Computed values

LaAu$_{6}$ (C2/c, no. 15) / GGA-PBEsol / lowest optical-branch frequency at the BZ center (negative for an imaginary mode): 29.09 cm-1
Mg$_{4}$Pd$_{5}$Cu (P4/mmm, no. 123) / GGA-PBEsol / lowest optical-branch frequency at the BZ center (negative for an imaginary mode): 62.23 cm-1
ScTiCu$_{4}$Al$_{2}$ (I4$_{1}$/amd, no. 141) / GGA-PBEsol / lowest optical-branch frequency at the BZ center (negative for an imaginary mode): 75.85 cm-1
AgCu6 (R-3) / PET-MAD-S 1.6 (machine-learned potential) / lowest optical-branch frequency at the BZ center (negative for an imaginary mode): 113.5 cm-1
IrCo$_{8}$ (I4/mmm, no. 139) / MACE-MPA-0 (machine-learned potential) / lowest optical-branch frequency at the BZ center (negative for an imaginary mode): 121.2 cm-1
GaB$_{3}$N$_{3}$P (P3m1, no. 156) / GGA-PBEsol / lowest optical-branch frequency at the BZ center (negative for an imaginary mode): 146.1 cm-1
Cu$_{2}$HfSe$_{3}$ (P2$_{1}$/m, no. 11) / rVV10 / lowest optical-branch frequency at the BZ center (negative for an imaginary mode): 39.69 cm-1
YSc$_{2}$Al (P4mm, no. 99) / GGA-PBEsol / lowest optical-branch frequency at the BZ center (negative for an imaginary mode): 121.4 cm-1
Zr$_{2}$TiVN$_{4}$ (R3m, no. 160) / GGA-PBEsol / lowest optical-branch frequency at the BZ center (negative for an imaginary mode): 141.6 cm-1
PbCdOCl$_{2}$ (P2$_{1}$/c, no. 14) / SevenNet-0 (machine-learned potential) / lowest optical-branch frequency at the BZ center (negative for an imaginary mode): 19.24 cm-1
Ni2HfGe2 (I4/mmm) / SevenNet-0 (machine-learned potential) / lowest optical-branch frequency at the BZ center (negative for an imaginary mode): 73.02 cm-1
MgY$_{2}$Au (P4/mmm, no. 123) / GGA-PBEsol / lowest optical-branch frequency at the BZ center (negative for an imaginary mode): 75.65 cm-1